Simulation summary

At the DFT-r2SCAN level, Ca2Zn3AlGe4 [P-4m2] shows a field gradient Vzz (Ca) of 0.49 ×10²¹ V/m², a field gradient's asymmetry (Ca) of 0.06, a quadrupole coupling size (Ca) of 0.488 MHz, a highest NQR line (Ca) of 0.104 MHz, a field gradient Vzz (Al) of -1.28 ×10²¹ V/m² and a field gradient's asymmetry (Al) of 0.00.
According to DFT-r2SCAN, Rb3NpTi2O8 [P-3m1] has an electron effective mass of 3.30 electron masses.
According to r²SCAN+rVV10, Fe2TaS3 [P21/m] has a magnetisation of 0.53 T and a spin polarisation at Fermi level of -54 %.
At the DFT-r2SCAN level, Y3ZnAl3Sn2 [P-62m] shows a reflectance (450 nm) of 56 %, a reflectance (550 nm) of 57 %, a reflectance (633 nm) of 58 % and a reflectance (650 nm) of 58 %.